First-principles data

formula	symmetry	case	method	remark	result
BaCuO2	Cmmm	-0.8% uniaxial strain along [010]	HSE12s	-	E(ε) − E(0) 0.731 meV atom⁻¹; axial stress under uniaxial loading (tensile positive) -1.943 GPa
MgCdY6Si4	P4/mmm	-	GGA-PBEsol	without LO-TO splitting	highest optical phonon frequency at Γ 232 1/cm
hexagonal PtCu4In	P-6m2, hexagonal	-	MACE-MPA-0 (machine-learned potential)	-	C11 137.8 GPa; C12 200.0 GPa; C13 57.91 GPa; C33 246.0 GPa; C44 5.35 GPa
monoclinic C6H6INO	P21, monoclinic	external pressure of 1.5 GPa	RS-DDH	doubtful: the cell may not be fully relaxed	computed smallest direct gap 5.606 eV
Ti10Si6C	P-31m	-	PET-OMat-S (machine-learned potential)	-	C44 110.8 GPa; Poisson's ratio (Hill) 0.199; longitudinal acoustic velocity (polycrystalline average) 8.229 km s⁻¹; transverse acoustic velocity vT in polycrystalline form 5.046 km s⁻¹; Debye temperature (elastic) 679.1 K
MgMn3Te4	P-43m	-	r²SCAN	not the ground state	CBM effective mass 2.37 m0
orthorhombic Mo5V3	Cmmm, orthorhombic	-	LAK	-	reflectivity at 589 nm 59.21 %; RI at 589 nm 3.611; imaginary part of the refractive index at 589 nm 3.762; RI at 193 nm 0.816; imaginary part of the refractive index at 193 nm 3.114
trigonal GaAlPAs	P3m1, trigonal	(0001) plane strained biaxially by -1.5%	HSE	-	computed electronic band gap 1.81 eV